Simulation summary

Ga2 Mg1 Sc4 Zn1 [P4/mmm] by r²SCAN -> a 4.762 Å, unit-cell parameter c 6.841 Å, crystallographic density D_x 4.377 g/cm³, average nearest-neighbor distance ⟨d_NN⟩ 2.910 Å
As1 Cu3 S2 Se2 [Fmm2], +2.4% (100) biaxial strain by r²SCAN -> D(E) averaged from about 0.2 eV below to about 0.2 eV above E_F 0.231 states/eV per atom, elastic strain energy 9.222 meV/atom, avg. in-plane stress (+ = tension) 3.124 GPa